## monoclinic PdCuAg4 (C2/m, monoclinic)
r2SCAN results
per-atom electron population of the occupied Pd(4d) states: 9.6
occupied Pd 4d band center relative to the Fermi level: -2.29 eV
per-atom electron population of the occupied Cu(3d) states: 9.8
occupied Cu 3d band center relative to the Fermi level: -2.32 eV
per-atom electron population of the occupied Ag(4d) states: 9.9
occupied Ag 4d band center relative to the Fermi level: -4.79 eV

## orthorhombic AcCuTh2N4 (Cmcm, orthorhombic)
r2SCAN results
per-atom electron population of the occupied Cu(3d) states: 9.5
barycentre of the filled part of the Cu 3d band referenced to the valence band edge Ev: -2.11 eV
per-atom electron population of the occupied Ac(6d) states: 1.4
barycentre of the filled part of the Ac 6d band referenced to the valence band edge Ev: -2.23 eV
per-atom electron population of the occupied Ac(5f) states: 0.4
barycentre of the filled part of the Ac 5f band referenced to the valence band edge Ev: -1.99 eV

## trigonal KNaThF6 (P-3, trigonal)
r2SCAN results
per-atom electron population of the occupied K(3p) states: 6.0
barycentre of the filled part of the K 3p band referenced to the valence band edge Ev: -8.90 eV
per-atom electron population of the occupied Th(6d) states: 1.1
barycentre of the filled part of the Th 6d band referenced to the valence band edge Ev: -2.20 eV
per-atom electron population of the occupied Th(5f) states: 0.5
barycentre of the filled part of the Th 5f band referenced to the valence band edge Ev: -1.29 eV

## monoclinic La2TiVS6 (P21/c, monoclinic)
r2SCAN results
per-atom electron population of the occupied La(5d) states: 1.7
per-atom electron population of the occupied La(4f) states: 0.2
barycentre of the filled part of the La 4f band referenced to the valence band edge Ev: -2.39 eV
per-atom electron population of the occupied Ti(3d) states: 2.6
barycentre of the filled part of the Ti 3d band referenced to the valence band edge Ev: -3.58 eV
per-atom electron population of the occupied V(3d) states: 3.7